Computed values

crystal	symmetry	theory	interband ε2 at 3 eV	interband ε2 at 5 eV
Ba2Sr4As3O2	I4/mmm	r²SCAN+rVV10	5.3	6.7